Computed values

When Ba6N3HCl2 in P-3m1, No. 164 is calculated with r2SCAN+rVV10, the ab-plane hole mass is 2.1 m_e and the hole mass parallel to the c-axis is 3.3 m_e.
When Pb2O3 in Pnma, No. 62 is calculated with DFT (r2SCAN), the hole mass parallel to the c-axis is 1.4 m_e, the a-axis hole effective mass is 1.4 m_e and the mh* (∥ b) is 2.2 m_e.
When BaNb2O6 in Pbam, No. 55 is calculated with DFT (r2SCAN), the hole mass parallel to the c-axis is 1.1 m_e, the mh* (∥ b) is 4.0 m_e and the a-axis hole effective mass is 7.4 m_e.
We ran r2SCAN+U on NiSn(PO4)2 in P21/m and found that its hole effective mass along a direction 6° from [101] is 16 m_e and its mh* (∥ b) is 20 m_e.
We ran DFT (r2SCAN) on CaZnP2O7 in P2_1/c, No. 14 and found that its mh* (∥ b) is 5.6 m_e, its hole effective mass at 22° from the a axis is 12 m_e and its hole effective mass along a direction 21° from [101] is 37 m_e.
When BaOsO4I in C2/m, No. 12 is calculated with r2SCAN+rVV10, the effective mass of holes at 2° to the c-axis is 1.9 m_e and the hole effective mass at 2 degrees from the direction perpendicular to the bc plane is 25 m_e.
When Na2PHS4 in Pmn2_1, No. 31 is calculated with r2SCAN+rVV10, the mh* (∥ b) is 0.65 m_e, the a-axis hole effective mass is 4.1 m_e and the hole mass parallel to the c-axis is 26 m_e.
When C11H12N4O in C2/c, No. 15 is calculated with r2SCAN+rVV10, the hole effective mass perpendicular to the ab plane is 7.1 m_e, the mh* (∥ b) is 9.2 m_e and the a-axis hole effective mass is 20 m_e.
When Bi2SeS2 in R-3m, No. 166 is calculated with r2SCAN+rVV10, the ab-plane hole mass is 0.71 m_e and the hole mass parallel to the c-axis is 1.8 m_e.
When Ca3N2 in C2/m, No. 12 is calculated with DFT (r2SCAN), the mh* (∥ b) is 1.0 m_e, the hole mass parallel to the c-axis is 1.9 m_e and the hole effective mass perpendicular to the bc plane is 12 m_e.
We ran DFT (r2SCAN) on CaMg2S3 in P-3m1, No. 164 and found that its ab-plane hole mass is 1.6 m_e and its hole mass parallel to the c-axis is 0.42 m_e.
When K2FeVS4 in Fddd, No. 70 is calculated with r2SCAN+rVV10, the a-axis hole effective mass is 4.0 m_e.
We ran r2SCAN+rVV10 on CsCaAsS4 in P21/m and found that its mh* (∥ b) is 0.66 m_e and its a-axis hole effective mass is 10 m_e.
We ran r2SCAN+rVV10 on CsRbIn2Br8 in I-4 and found that its ab-plane hole mass is 3.4 m_e and its hole mass parallel to the c-axis is 40 m_e.
We ran r2SCAN+rVV10 on GdPSeS3 in P2_1/m, No. 11 and found that its mh* (∥ b) is 0.36 m_e, its hole effective mass along a direction 6° from [10−1] is 1.4 m_e and its hole effective mass along a direction 10° from [101] is 2.1 m_e.
When RbNaUBr6 in P-31c, No. 163 is calculated with r2SCAN+U, the ab-plane hole mass is 18 m_e.
When C11H17FN8O3 in P-1, No. 2 is calculated with r2SCAN+rVV10, the hole effective mass along a direction 16° from [01−1] is 8.1 m_e, the hole effective mass along a direction 12° from [1−1−1] is 13 m_e and the hole effective mass along a direction 21° from [110] is 32 m_e.
We ran DFT (r2SCAN) on Ag2CuAsS4 in I-4 and found that its ab-plane hole mass is 0.93 m_e and its hole mass parallel to the c-axis is 0.96 m_e.
We ran r2SCAN+U on orthorhombic ErMnO3 and found that its mh* (∥ b) is 1.8 m_e, its a-axis hole effective mass is 2.6 m_e and its hole mass parallel to the c-axis is 4.7 m_e.
When ZnVO(SeO3)2 in P2_1/c, No. 14 is calculated with r2SCAN+U, the hole effective mass perpendicular to the bc plane is 4.1 m_e.
When C18H30Br2N6O8 in P-1, No. 2 is calculated with r2SCAN+rVV10, the hole effective mass at 10° from the a axis is 22 m_e.
When Tm2(C2O4)3·6H2O in P-1, No. 2 is calculated with r2SCAN+rVV10, the hole effective mass along a direction 12° from [1−10] is 5.2 m_e and the hole effective mass along a direction 16° from [110] is 21 m_e.
We ran DFT (r2SCAN) on K2PtNp3O12 in R-3m, No. 166 and found that its ab-plane hole mass is 2.0 m_e and its hole mass parallel to the c-axis is 2.9 m_e.
When BiInO3 in Pna2_1, No. 33 is calculated with DFT (r2SCAN), the hole mass parallel to the c-axis is 2.3 m_e, the mh* (∥ b) is 3.7 m_e and the a-axis hole effective mass is 4.1 m_e.
When CaSbAsO6 in P-31c, No. 163 is calculated with DFT (r2SCAN), the ab-plane hole mass is 8.6 m_e and the hole mass parallel to the c-axis is 3.5 m_e.
We ran DFT (r2SCAN) on Cs2TlCa2F7 in I4/mmm, No. 139 and found that its ab-plane hole mass is 1.7 m_e.
We ran r2SCAN+rVV10 on RbLiBr2 in Cmcm and found that its hole mass parallel to the c-axis is 0.47 m_e.
When RbAgBr6 in P-1 is calculated with r2SCAN+rVV10, the mh* along [110] is 0.58 m_e and the hole effective mass at 19° from the a axis is 1.3 m_e.
We ran r2SCAN+rVV10 on Cs4PuS4 in I-42m, No. 121 and found that its ab-plane hole mass is 15 m_e and its hole mass parallel to the c-axis is 20 m_e.
When Mn3GeI8 in R-3m, No. 166 is calculated with r2SCAN+U+rVV10, the ab-plane hole mass is 1.4 m_e and the hole mass parallel to the c-axis is 4.4 m_e.
We ran DFT (r2SCAN) on Sr5(PO4)3Br in P63/m and found that its ab-plane hole mass is 6.3 m_e and its hole mass parallel to the c-axis is 3.6 m_e.
We ran DFT (r2SCAN) on CaPaAsO2 in I4mm, No. 107 and found that its ab-plane hole mass is 0.32 m_e and its hole mass parallel to the c-axis is 3.9 m_e.